Task: estimate the PBEsol result for the band of the bend of OH bonded to Ru and Si (one mode per cell) at the reacting site before the step O-Ru(C5H5)* + HCOOH → O-Ru(O2CH)* + CpH (earlier: RuCp2 binds at O-H and loses Cp as CpH) on (101) surface of α-cristobalite SiO2 with 4.9 Q³ silanols/nm² (1.6 nm² cell) (remark: not checked against measurements).
Answer: infrared intensity (per cell, field normal to the surface) 7.7 km/mol

Task: estimate the PBEsol result for the band of the symmetric C-H stretch of CH3 bonded to Si (3 modes per cell) at the reacting site after the step O-H* + SiMe3(NMe2) → O-SiMe3* + HNMe2 on Si(111), with one OH on each top Si atom (1.2 nm² cell) (remark: not checked against measurements; an idealized termination; the product may have lower forms).
Answer: infrared intensity (per cell, field normal to the surface) 10 km/mol